Computed values

Task: estimate the DFT-r2SCAN result for Y2NbO5 (space group P-1, #2).
Answer: E_form -3.42 eV atom⁻¹

Task: estimate the DFT-r2SCAN result for Ga3VO7 (space group R3m).
Answer: E_form -2.20 eV atom⁻¹

Task: estimate the r2SCAN+rVV10 result for Mo2Te3 (space group Cmcm, #63).
Answer: E_form -0.20 eV atom⁻¹

Task: estimate the DFT-r2SCAN result for CoNi5Si3 (space group P21/m, #11).
Answer: E_form -0.50 eV atom⁻¹

Q: What does DFT-r2SCAN give for ReFeNi2 (space group Pmma, #51)?
A: The E_form is 0.02 eV atom⁻¹.

Task: estimate the r2SCAN+U+rVV10 result for BiCoGeO5 (space group P-1).
Answer: E_form -1.47 eV atom⁻¹

Q: What does r2SCAN+U give for MnScThO5 (space group P-1)?
A: The E_form is -3.40 eV atom⁻¹.

Q: What does r2SCAN+rVV10 give for GaTiAsO6 (space group P-31c, #163)?
A: The E_form is -2.11 eV atom⁻¹.

Task: estimate the r2SCAN+U+rVV10 result for FeNb2O7 (space group Cmmm).
Answer: E_form -2.33 eV atom⁻¹

Task: estimate the DFT-PBEsol result for Nb4Si (space group P4/nbm, #125).
Answer: E_form -0.33 eV atom⁻¹

Task: estimate the DFT-r2SCAN result for ordered W0.5Mo0.5N2 (space group P-6m2, #187).
Answer: E_form -0.38 eV atom⁻¹

Task: estimate the r2SCAN+rVV10 result for Cs2CeO3 (space group Cmc21, #36).
Answer: E_form -2.57 eV atom⁻¹

Q: What does DFT-r2SCAN give for B28C3 (space group P1, #1)?
A: The E_form is -0.05 eV atom⁻¹.

Q: What does r2SCAN+rVV10 give for LiCrTe2 (space group Fd-3m, #227)?
A: The E_form is -0.71 eV atom⁻¹.

Task: estimate the DFT-r2SCAN result for FeAl2Sb3 (space group P3m1, #156).
Answer: E_form 0.01 eV atom⁻¹

Q: What does DFT-r2SCAN give for GdTi4Fe5 (space group P4/mmm, #123)?
A: The E_form is -0.07 eV atom⁻¹.